Calculated properties

| Compound | Space group | Theory | Alloy formation enthalpy from the R-3m parent compounds Ca2AuO2Cl and Sr2AuO2Cl [meV atom⁻¹] |
|---|---|---|---|
| ordered Sr1.5Ca0.5AuO2Cl | Pm, monoclinic | DFT (r2SCAN) | 7.360 |